Calculated properties

DFT-PBEsol gives Al3BiAsSb(11-20) surface (P3m1) (8.6 Å film) a calculated band gap of 0.61 eV. DFT-PBE predicts that zinc-blende CdTe(110) surface (F-43m) (4.7 Å film) has an average nearest-neighbor distance of 2.774 Å, a slab thickness between the outermost nuclei of 2.830 Å and a shortest nearest-neighbor distance of 2.774 Å. DFT-PBEsol gives CSi3 (R3m) a calculated band gap of 0.00 eV. DFT-PBEsol gives a vanadium dopant on a titanium site in Hf2TiC3 (P2/m) (1 in 4) an a-axis lattice constant of 4.511 Å, a cell parameter along the b axis of 4.502 Å, a c of 7.117 Å, a ⟨d⟩ from the doped site to its 6 NNs of 2.213 Å and a change in cell volume per atom of -0.845 %. RPBE gives NaAg3I4 (P-43m) a bulk modulus of 17 GPa. DFT-r2SCAN gives the point defect Al(Sn) (next to 6 Ag and 3 Sc) in ScAgSn (P31m) (1 in 9) a substitutional energy of 0.07 eV. HSE06@PBE predicts that cubic GaP has a calculated band gap of 2.22 eV. Measurements on GaP (F-43m) find a band gap of 2.25 eV (p-type). DFT-PBEsol predicts that Ni2InSb (Pmn21) has a cell volume per atom of 16.1 Å3/atom.